formula & symmetry & method & result \\
\hline
Ni5Al & Cmmm & r2SCAN & saturation magnetization 0.39 T; spin polarisation at the Fermi level -45 % \\
MnFeSn4 & I4/mcm, tetragonal & r2SCAN & density of electronic states at εF 0.27 per eV per atom \\